Task: estimate the PBEsol ΔSCF on r2SCAN geometries result for a Mg$_{\mathrm{Al}}$-Ca$_{\mathrm{La}}$ pair in rhombohedral perovskite LAO (charge 0, atom: Mg with 6 O at 1.96 to 2.14 Å, part of the defect) (remark: such values missed their lab check, which had only other elements; the frozen core may make Mg's shifts 10 to 20% too large).
Answer: Mg 2p core-level binding energy shift relative to substitutional Mg on the Al site in charge state -1 0.41 eV

Q: What does PBEsol ΔSCF on r2SCAN geometries give for Mg on Hf's site next to Ta on Hf's site in monoclinic HfO2 (space group P21/c) (charge -1, atom: Mg with 7 O at 2.04 to 2.47 Å, part of the defect) (remark: such values missed their lab check, which had only other elements; the frozen core may make Mg's shifts 10 to 20% too large)?
A: The Mg 2p core-level binding energy shift relative to substitutional Mg on the Hf site in charge state -2 is 0.32 eV.

Task: estimate the PBEsol ΔSCF on r2SCAN geometries result for Au on Mg's site in MgO (space group Fm-3m) (charge +3, atom: Mg with 6 O at 2.03 to 2.17 Å, 3.1 Å from the defect) (remark: such values missed their lab check, which had only other elements; the frozen core may make Mg's shifts 10 to 20% too large).
Answer: Mg 2p BE shift vs. pristine crystal 1.15 eV

Q: What does PBEsol ΔSCF on r2SCAN geometries give for a Zr$_{\mathrm{Sc}}$-Mg$_{\mathrm{Sc}}$ pair in cubic scandia (charge 0, on the Sc site with 6 O at 2.12 Å and the Sc site with 6 O at 2.08 to 2.16 Å, atom: Mg with 6 O at 2.09 to 2.17 Å, part of the defect) (remark: such values missed their lab check, which had only other elements; the frozen core may make Mg's shifts 10 to 20% too large)?
A: The Mg 2p core-level binding energy shift relative to substitutional Mg on the Sc site in charge state -1 is 0.30 eV.

Q: What does HSE06 ΔSCF on r2SCAN geometries give for a V$_{\mathrm{C}}$-Mg$_{\mathrm{Si}}$ pair in 4H-silicon carbide (4H polytype, charge 0, on the C site with 4 Si at 1.88 to 1.90 Å and the Si site with 4 C at 1.88 to 1.89 Å, atom: Mg with 3 C at 2.08 to 2.10 Å, part of the defect) (remark: such values missed their lab check, which had only other elements; the frozen core may make Mg's shifts 10 to 20% too large)?
A: The Mg 2p core-level binding energy shift relative to substitutional Mg on the Si site in charge state -2 is 1.70 eV.